When a Zn atom (bonded to 4 O; 3.62 Å from the defect) at interstitial H (charge -1; as a hydroxyl; nearest metals Ga at 2.4 Å, In at 2.5 Å, Zn at 2.6 Å, In at 2.7 Å and Zn at 2.7 Å) in a-InGaZnO₄ obtained at a quenching rate of 270 K ps⁻¹ is calculated with r²SCAN (remark: such values missed their lab check; a learned potential made the glass; it may ionize in a larger cell; metals trap two of the electrons, and in HSE06 such forms are almost never as stable as charge +1; includes a lasting rearrangement of the glass), the electric quadrupole interaction constant C_Q(⁶⁷Zn) is -23.9 MHz and the quadrupole asymmetry parameter η is 0.71. We ran ωB97M-V/SMD//B3LYP-D4 with 12 explicit outer waters on the reaction [Si(C₄H₅O₆)(OH)₃](aq) ⇌ [Si(C₄H₄O₆)(OH)₃]⁻(aq) + H⁺(aq) (ligand, in any protonation state: L-tartrate) (remark: this method missed its lab check; the method's mean absolute error on like measurements is 1.6 log units) and found that its −log₁₀ Ka (T = 25 °C) is 3.4 and its standard free energy of reaction (ΔG°_r, 25 °C) is 19.5 kJ mol⁻¹. When the etch step (*C)3SiH + NF2(g) → (*C)3Si• + NHF2(g) (NF2• taking H) on 4H-SiC(0001) surface with each topmost Si atom terminated by one H atom (simulation cell of 0.98 nm²) is calculated with rev-vdW-DF2//r2SCAN+rVV10 (remark: r2SCAN+rVV10 missed its lab check on barriers; on the hexagonally stacked one of this polytype's two terraces; semilocal DFT tends to lower or remove radicals' barriers), the activation barrier relative to the adsorbed reactants is 0.56 eV, the energy of the transition state with respect to the infinitely separated reactants is 0.46 eV, the backward barrier from the surface-bound products is 0.11 eV and the overall activation barrier including desorption (largest uphill energy difference from any state to a later one) is 0.69 eV. When an O atom (bonded to 3 Ga; 3.18 Å from the defect) at an O vacancy (charge 0; the missing O was bonded to 3 Ga; nearest metals Ga at 1.4 Å, Ga at 1.6 Å, Ga at 2.1 Å, Ga at 2.8 Å and Ga at 3.4 Å) in amorphous indium gallium zinc oxide with an atomic ratio of In:Ga:Zn = 1:4:1 is calculated with HSE06 on r2SCAN geometries (remark: such values missed their lab check; a learned potential made the glass), the ¹⁷O NMR quadrupolar coupling parameter C_Q is 5.67 MHz. When the recoil ejection of O from the surface of initially bare TiN(100), then modified (N replaced by O: 8.4 per nm²) (T = 0 K, cell area A = 0.71 nm², outward recoil ⊥ surface, O bound to 5 substrate Ti atoms, height −0.18 Å relative to the topmost atom) is calculated with r²SCAN (remark: not checked against measurements), the single-point removal energy of neutral O with no geometry optimization is 8.44 eV. We ran r2SCAN + Landauer transport on the (103)[010] symmetric tilt grain boundary in θ-CuAl2 (remark: this method missed its lab check on pure metals' clean boundaries; may include another fault beside the boundary) and found that its specific resistance is 0.839 fΩ m², its mean reflection coefficient for electrons is 47.3 % and its G/A (Landauer) is 0.5638 ×10¹⁵ S/m². We ran harmonic transition-state theory on RPBE//rev-vdW-DF2 on the dissociation of Al(acac)Cl₂* into AlCl₂* and acac* on Al/Sc-terminated Al₃Sc(111) (acac: acetylacetonate) and found that its log10 of the forward rate coefficient in s⁻¹ at 200 °C is 8.1, its log10 of the forward rate coefficient in s⁻¹ at 300 °C is 9.1, its log10 of the forward rate coefficient in s⁻¹ at 400 °C is 9.9, its 300 °C reverse rate constant per site at unit coverages, log10(k/s⁻¹) is 7.2 and its log₁₀ of the surface reaction probability per collision from the gas phase at 300 °C is -11.0. When the electron-induced dipolar dissociation of gaseous PbO₂ into O⁻ and PbO⁺ is calculated with B2GP-PLYP-D3(BJ)//ωB97X-D3(BJ) (remark: not checked against measurements), the Eth (thermochemical, 0 K) is 9.55 eV. When the reaction H₂O + Si(GeH₃)₂(SiH₃)(SiH₂OH) → SiH₂(OH)₂ + SiH(GeH₃)₂(SiH₃) in aqueous solution (purely implicit solvation in pure water, undissociated molecules at 1 M) is calculated with ωB97M-V/C-PCM//B3LYP-D4 (remark: checked against only a few measurements), the Gibbs free energy of reaction at 25 °C is -108.6 kJ mol⁻¹. We ran HSE on the Sb_Si defect in sinoite (disilicon dinitride oxide) (charge 0, spin 1/2, about C1 symmetry, nucleus: N with 2 Si at 1.71 to 1.72 Å and 1 Sb at 2.02 Å, 2.02 Å from the atom with the most spin) and found that its principal component of A(¹⁴N) with the smallest absolute value is 6.17 MHz, its intermediate-magnitude principal value of the ¹⁴N hyperfine tensor is 6.36 MHz, its principal ¹⁴N hyperfine coupling constant of largest magnitude is 9.39 MHz and its core contribution to A_iso(¹⁴N) is -0.63 MHz. We ran LAK ΔSCF on r2SCAN geometries on the nearest metal to an H on metal at an O vacancy holding one H (charge -1; with two electrons trapped on metals) in Ga₂O₃ with an amorphous structure (remark: not checked against measurements; a learned potential made the glass; without the cell's charged background, about 0.2 eV higher per unit of positive charge; some sites include a lasting rearrangement of the glass; most sites are probably less stable than at charge +1) and found that its mean Ga 2p core-level binding-energy shift over 10 Ga sites (relative to the Ga mean in the defect-free film) is -0.07 eV, its Ga 2p XPS binding-energy shift from the element's average in the defect-free film (lowest of 10 sites occupied by Ga) is -0.48 eV, its Ga 2p core-level binding energy shift relative to the Ga average in the defect-free film (maximum over 10 sites where the atom is Ga) is 0.39 eV, its ΔBE(Ga 2p) vs. the defect-free film's Ga mean, avg. of the 3 sites bonded to 3 O + 1 H is -0.08 eV and its ΔBE(Ga 2p) vs. the defect-free film's Ga mean, avg. of the 7 sites bonded to 4 O + 1 H is -0.06 eV. We ran transition-state theory on r2SCAN+rVV10 (no better than guessing on published processes) on the initial uptake of (cyclopentadienyl)tris(dimethylamido)hafnium after the inhibitor trimethoxy(propyl)silane (100 Pa; a full layer wherever it stays) on bare Cu(111) as against amorphous HfO₂ with 6.7 × 10¹⁴ OH/cm² (precursor partial pressure 10 Pa) (remark: this method missed its lab check on sticking probabilities; first steps on ideal surfaces, not a film's selectivity; one patch of a glass that a learned potential made; this approach missed its lab check on selectivity) and found that its log10 of the uptake selectivity for Cu(111) over HfO₂ (ratio of rates) at 150 °C is 38.7.